1. Ge, C_Ge–Sb_Ge center, at the measured lattice, charge +1, C3v symmetry, local vibrational mode: the highest of 2, 2-fold degenerate: HSE06 harmonic vibrational frequency (64-site supercell, single k-point) 545 cm⁻¹
2. α-cristobalite SiO2(101) with 4.9 single silanols per nm², band of the O-H stretch of hydrogen-bonded OH bonded to Si (one mode per cell) at the reacting site after the step O-HfBr3* + H2S → O-HfBr2(SH)* + HBr (earlier: HfBr4 binds at O-H and loses Br as HBr), 1.6 nm² cell: r2SCAN+rVV10 (remark: such values missed their lab check in r2SCAN+rVV10; the product may have lower forms) harmonic vibrational frequency 3406 cm⁻¹, harmonic wavenumber after deuteration (H → D) 2483 cm⁻¹
3. 4H-SiC (P6_3mc, hexagonal), As_Si–C_i center, 4H polytype, charge -1, C1 symmetry, local vibrational mode: the 2nd highest of 2: r2SCAN harmonic frequency 1018 cm⁻¹, harmonic vibrational wavenumber after ¹²C → ¹³C isotopic substitution of the defect's C 1000 cm⁻¹, harmonic wavenumber for ¹²C → ¹³C substitution at a site 1.45 Å from the C atom of the defect 1006 cm⁻¹
4. bare Ru(0001), band of the up-and-down vibration of H bonded to three Ru (one mode per cell) at the reacting site after the step NMe2* → MeN=CH2* + H* (earlier: NMe2 is adsorbed alone), 1.0 nm² cell: PBEsol (remark: such values missed their lab check in r2SCAN+rVV10; the product may have lower forms) harmonic vibrational frequency 1188 cm⁻¹
5. β-Si3N4(10-10) with 4.5 NH2/nm² and 4.5 NH/nm², band of the rock of NH2 bonded to Si (the higher in wavenumber of 2 such; 2 modes per cell) at the reacting site after the step N-H* + HfCl4 → N-HfCl3* + HCl, A_cell = 1.3 nm²: PBEsol (remark: such values missed their lab check in r2SCAN+rVV10; the product may have lower forms) intensity-weighted band center in the harmonic approximation 911 cm⁻¹
6. c-In2O3, C_O–F_O center, charge +1, C1 symmetry, local vibrational mode: the 3rd highest of 3, mostly of atoms other than the defect's C and F, in a phonon gap: r2SCAN (remark: its lab check passed, but had no case like this; may lie within the host's longitudinal optical band) harmonic frequency 275 cm⁻¹
7. OH-terminated α-Al2O3(0001) with 15.3 bridging OH nm⁻², band of the antisymmetric C-H stretch of CH3 bonded to Si (6 modes per cell) at the reacting site before the step O-SiMe3* + Al2Me6 → O-Al2Me5* + SiMe4 (earlier: SiMe3(NMe2) binds at O-H and loses NMe2 as HNMe2), A_cell = 1.4 nm²: PBEsol (remark: such values missed their lab check in r2SCAN+rVV10) intensity-weighted band center in the harmonic approximation 3024 cm⁻¹
8. monoclinic HfO2 (P21/c), C on O's site next to La on Hf's site, charge +3, at a 3-fold site of O, C1 symmetry, local vibrational mode: the 3rd highest of 3: RPBE at r2SCAN's lattice (remark: its lab check passed, but had no case like this; may lie within the host's longitudinal optical band) harmonic frequency 835 cm⁻¹
9. AlN, N_i–N_i center, charge -2, Cs symmetry, local vibrational mode: the highest of 2: RPBE at r2SCAN's lattice harmonic frequency 1023 cm⁻¹
10. (110)-oriented silicon with hydrogen surface termination outside the reaction site, band of the bend of GeH bonded to Ge and two Si (2 modes per cell) at the reacting site before the step Br* + H* → HBr(g) (at two bonded surface atoms (Ge-Br and Ge-H)), A_cell = 1.3 nm²: PBEsol intensity-weighted band center in the harmonic approximation 542 cm⁻¹
11. GaAs, Ga_As–Li_i center, charge 0, Cs but nearly C3v symmetry, local vibrational mode: the 3rd highest of 4: RPBE at r2SCAN's lattice harmonic vibrational frequency (64-site supercell, single k-point) 367 cm⁻¹
12. bare aluminum (111) substrate, band of the antisymmetric Si-C stretch of CH3 bonded to Si (mixed with the rock of CH3 bonded to Si; 2 modes per cell) at the reacting site after the step SiMe3(NMe2) → SiMe3* + NMe2*, A_cell = 1.1 nm²: r2SCAN+rVV10 (remark: such values missed their lab check in r2SCAN+rVV10; the product may have lower forms) intensity-weighted band center in the harmonic approximation 674 cm⁻¹, harmonic wavenumber after deuteration (H → D) 528 cm⁻¹
13. MgO (Fm-3m), N on O's site next to N on O's site, charge +3, C2v symmetry, local vibrational mode: the highest of 2, mainly a stretch of N-N: PBEsol at r2SCAN's lattice (remark: its lab check passed, but had no case like this) harmonic frequency 1777 cm⁻¹
14. AlAs, Be_Al–Si_Al center, charge 0, Cs symmetry, local vibrational mode: the 2nd highest of 3: r2SCAN harmonic frequency 460 cm⁻¹, harmonic vibrational frequency (64-site supercell, single k-point) 465 cm⁻¹
15. bare Ir(111), band of the Ir-H stretch of IrH bonded to 9 Ir and Si (one mode per cell) at the reacting site before the step SiH2Cl* → SiH2* + Cl* (earlier: SiH2Cl2 dissociates at its bond to Cl), 1.0 nm² cell: rev-vdW-DF2 (remark: such values missed their lab check in r2SCAN+rVV10; one H had left the Si atom beforehand, which the equation doesn't show) harmonic vibrational frequency 2097 cm⁻¹
16. GaN, Sc_Ga–Be_i center, charge +2, Cs symmetry, local vibrational mode: the 3rd highest of 7, mostly of atoms other than the defect's Be, in a phonon gap: HSE06 at r2SCAN's lattice (remark: its lab check passed, but had no case like this) harmonic frequency 504 cm⁻¹